## CH3CHC adsorbed on Mo(321)
rev-vdW-DF2 results
net adsorbate charge (Bader partitioning of the electron density): -1.22 e
work function change upon adsorption at one adsorbate per 1.11 nm²: -0.31 eV
ω_max of the adsorbate (harmonic): 3024 cm⁻¹

## Zr(NEtMe)4 adsorbed on bare TiN(100), intact molecule, surface coverage 0.56 nm^-2
r2SCAN+rVV10 results
Bader net charge on the adsorbed molecule or its fragments: -0.29 e
ΔWF on adsorption: -0.35 eV

## W((CH3)3CN) adsorbed on W(110)
rev-vdW-DF2 results
remark: a bond is so stretched that an adsorbate may be little more than its pieces; a ligand is bound by another atom than usual
net adsorbate charge (Bader partitioning of the electron density): -1.08 e
work function change upon adsorption at one adsorbate per 1.14 nm²: -1.03 eV
ω_max of the adsorbate (harmonic): 3001 cm⁻¹

## Al(CH3CH(CH2)CH3)(Me-amd) adsorbed on Al/Ni-terminated NiAl(110), Me-amd: N,N'-dimethylacetamidinate
rev-vdW-DF2 results
net adsorbate charge (Bader partitioning of the electron density): 0.45 e
work function change upon adsorption at one adsorbate per 1.64 nm²: -0.92 eV
ω_max of the adsorbate (harmonic): 3045 cm⁻¹

## SiClI2 adsorbed on Mo/Si-terminated tetragonal MoSi2(110)
rev-vdW-DF2 results
net adsorbate charge (Bader partitioning of the electron density): -0.49 e
work function change upon adsorption at one adsorbate per 1.25 nm²: 0.39 eV
ω_max of the adsorbate (harmonic): 497 cm⁻¹

## Al(N(CH3)2)3F on the Al termination of RuAl(100)
rev-vdW-DF2 results
net adsorbate charge (Bader partitioning of the electron density): -1.24 e
work function change upon adsorption at one adsorbate per 1.61 nm²: -0.21 eV
ω_max of the adsorbate (harmonic): 3043 cm⁻¹

## AlMe2(OiPr) adsorbed on fluorinated monoclinic HfO2(001), with 7.6 bridging F per nm², intact molecule, surface coverage 0.95 nm^-2
r2SCAN+rVV10 results
remark: one of several forms of this termination; the surface is metastable, as it has a lower form
Bader net charge on the adsorbed molecule or its fragments: 0.16 e
vacuum level shift ΔE_vac due to adsorption: -0.09 eV

## CH2CHCHCHCHCH adsorbed on the Cu (111) facet
rev-vdW-DF2 results
net adsorbate charge (Bader partitioning of the electron density): -0.59 e
work function change upon adsorption at one adsorbate per 0.9 nm²: -0.97 eV
ω_max of the adsorbate (harmonic): 3130 cm⁻¹